wurtzite aluminium nitride (P6_3mc, hexagonal), Ir atom occupying an Al lattice site (IrAl), charge 0, spin 1, about C3v symmetry, nucleus: Al with 4 N at 1.88 to 1.91 Å, 3.21 Å from the atom with the most spin, mean of 3 alike
functional: HSE06 hybrid DFT
remark: the isotropic part lacks core polarization
smallest-magnitude principal value of the ²⁷Al hyperfine tensor: 4.97 MHz
aluminum-27 A-tensor principal value ranked second by magnitude: 5.27 MHz
principal ²⁷Al hyperfine coupling of largest magnitude: 6.82 MHz

θ-aluminum(III) oxide, F-H pair (F_O–H_i), charge -1, spin 1/2, on the O site with 3 Al at a mean 1.83 Å, about C1 symmetry, nucleus: Al with 4 O at 1.78 to 1.83 Å, 2.61 Å from the atom with the most spin
functional: HSE06 hybrid DFT
remark: this charge is never the stable one; the isotropic part lacks core polarization
smallest-magnitude principal value of the ²⁷Al hyperfine tensor: 168 MHz
aluminum-27 A-tensor principal value ranked second by magnitude: 168 MHz
principal ²⁷Al hyperfine coupling of largest magnitude: 213 MHz